{"formula": "OH-terminated amorphous SiO2 (4.1 OH nm⁻²)", "case": "band of the C-C stretch of CH3 bonded to C (mixed with the C-C stretch of CH2 bonded to C and Si; one mode per cell) at the reacting site after the step O-H* + Si(nPr)Cl3 → O-Si(nPr)Cl2* + HCl, slab model with a cell area of 1.5 nm²", "xc": "PBEsol", "remark": "one small patch, and a learned potential made the glass; the product may have lower forms", "mean length of the stretching bonds [Å]": 1.522}
{"formula": "diamond(111), with one H on each top C atom", "case": "band of the C-H stretch of CH bonded to three C (16 modes per cell), 0.9 nm² cell", "xc": "rev-vdW-DF2", "mean length of the stretching bonds [Å]": 1.115}
{"formula": "Si(110) slab with H atoms on the remaining surface sites", "case": "band of the antisymmetric Sn-Cl stretch of Cl bonded to Sn (2 modes per cell) at the reacting site after the step SnCl4(g) → SnCl3* + Cl* (at two bonded surface atoms (bare Si and bare Si)), slab model with a cell area of 1.3 nm²", "xc": "PBEsol", "remark": "the product may have lower forms", "mean length of the stretching bonds [Å]": 2.343}
{"formula": "NH2/NH-terminated β-Si3N4(0001) (6.0 NH2 nm⁻², 6.0 NH nm⁻²)", "case": "band of the N-H stretch of hydrogen-bonded NH2 bonded to Hf and Si (one mode per cell) at the reacting site before the step N-HfCl(NH2)2* + NH3 → N-Hf(NH2)3* + HCl (earlier: HfCl4 binds at N-H and loses Cl as HCl, then NH3 replaces the grafted group's Cl with NH2, releasing HCl (twice)), slab model with a cell area of 1.5 nm²", "xc": "r²SCAN+rVV10", "mean length of the stretching bonds [Å]": 1.036, "Cartesian force constant between the bond's two atoms (along the bond) [eV/Å²]": 32.7, "hydrogen-bond length from H to N [Å]": 2.01}
{"formula": "Ge(100)-(2×1), with one SH and one H on each dimer, and every SH on the same side of the row", "case": "band of the Ge-S stretch of S bonded to Ge and Hf (mixed with the Hf-S stretch of S bonded to Ge and Hf; one mode per cell) at the reacting site after the step S-H* + Hf(NMe2)4 → S-Hf(NMe2)3* + HNMe2, 1.3 nm² cell", "xc": "rev-vdW-DF2", "remark": "the product may have lower forms", "mean length of the stretching bonds [Å]": 2.239}
{"formula": "pristine Ir(111)", "case": "band of the symmetric Ir-Al stretch of Al bonded to two C and three Ir (one mode per cell) at the reacting site before the step Cl* + AlMe2* → AlMe2Cl (earlier: AlMe2Cl monomer dissociates at its bond to Cl), slab model with a cell area of 1.0 nm²", "xc": "PBEsol", "mean length of the stretching bonds [Å]": 2.483}
{"formula": "OH-terminated amorphous InGaZnO4 (6.9 OH nm⁻²)", "case": "band of the Ga-O stretch of OH bonded to Ga (one mode per cell) at the reacting site after the step O-SiH2(NHtBu)* + H2O → O-SiH2(OH)* + tBuNH2 (earlier: SiH2(NHtBu)2 binds at O-H and loses NHtBu as tBuNH2), slab model with a cell area of 1.2 nm²", "xc": "rev-vdW-DF2", "remark": "one small patch, and a learned potential made the glass; the product may have lower forms", "mean length of the stretching bonds [Å]": 1.837}
{"formula": "hydroxylated monoclinic ZrO2(-111) (bridging OH density 4.5 nm⁻²)", "case": "band of the O-H stretch of OH bonded to Hf and two Zr (one mode per cell) at the reacting site before the step O-HfCl3* + H2O → O-HfCl2(OH)* + HCl (earlier: HfCl4 binds at O-H and loses Cl as HCl), slab model with a cell area of 1.3 nm²", "xc": "r²SCAN+rVV10", "mean length of the stretching bonds [Å]": 0.967, "Cartesian force constant between the bond's two atoms (along the bond) [eV/Å²]": 47.0}
{"formula": "Si0.5Ge0.5(100) bearing OH at the Si end and H at the Ge end of each dimer, zigzagging along the dimer row", "case": "band of the O-H stretch of weakly hydrogen-bonded OH bonded to Si (2 modes per cell) at the reacting site after the step O-H* + HfCl4 → O-HfCl3* + HCl, slab model with a cell area of 1.2 nm²", "xc": "PBEsol", "remark": "one random arrangement of the alloy; the product may have lower forms", "mean length of the stretching bonds [Å]": 0.976}
{"formula": "pristine Mo(110)", "case": "band of the antisymmetric C-H stretch of CH3 bonded to In and Mo (one mode per cell) at the reacting site after the step InMe3 → InMe2* + Me*, slab model with a cell area of 1.1 nm²", "xc": "PBEsol", "remark": "the product may have lower forms", "mean length of the stretching bonds [Å]": 1.103}
{"formula": "adsorbate-free GaAs(110)", "case": "band of the antisymmetric C-H stretch of CH3 bonded to N (the lower in wavenumber of 2 such; 2 modes per cell) at the reacting site after the step SiMe3(NMe2) → SiMe3* + NMe2*, slab model with a cell area of 1.4 nm²", "xc": "PBEsol", "remark": "the product may have lower forms", "mean length of the stretching bonds [Å]": 1.113}
{"formula": "amorphous HfO2 with 6.7 OH per nm²", "case": "band of the O-H stretch of OH bonded to two Hf (the lower in wavenumber of 2 such; one mode per cell) at the reacting site after the step O-HfCl3* + H2O → O-HfCl2(OH)* + HCl (earlier: HfCl4 binds at O-H and loses Cl as HCl), 1.2 nm² cell", "xc": "PBEsol", "remark": "one small patch, and a learned potential made the glass; the product may have lower forms", "mean length of the stretching bonds [Å]": 0.979}